Task: estimate the DFT-r2SCAN result for trigonal PaCe2O6 (P-3m1).
Answer: interband part of Im ε(ω) at a photon energy of 0.5 eV 2.2, interband part of Im ε(ω) at a photon energy of 0.75 eV 0.71, interband part of Im ε(ω) at a photon energy of 1 eV 0.75, interband part of Im ε(ω) at a photon energy of 1.25 eV 0.31, interband part of Im ε(ω) at a photon energy of 1.5 eV 0.05 and interband part of Im ε(ω) at a photon energy of 2 eV 0.21

Q: What does DFT-r2SCAN give for tetragonal GaPdMg2Ba (P4/mmm)?
A: The interband part of Im ε(ω) at a photon energy of 3 eV is 12 and the interband part of Im ε(ω) at a photon energy of 5 eV is 3.8.

Task: estimate the DFT-r2SCAN result for hexagonal Be5Zr (P6/mmm).
Answer: interband part of Im ε(ω) at a photon energy of 0.5 eV 45, interband part of Im ε(ω) at a photon energy of 0.75 eV 32, interband part of Im ε(ω) at a photon energy of 1 eV 28, interband part of Im ε(ω) at a photon energy of 1.25 eV 23, interband part of Im ε(ω) at a photon energy of 1.5 eV 19 and interband part of Im ε(ω) at a photon energy of 2 eV 18

Q: What does r2SCAN+rVV10 give for Cu2ZrTe3 (P21/m)?
A: The interband part of Im ε(ω) at a photon energy of 3 eV is 13 and the interband part of Im ε(ω) at a photon energy of 5 eV is 8.7.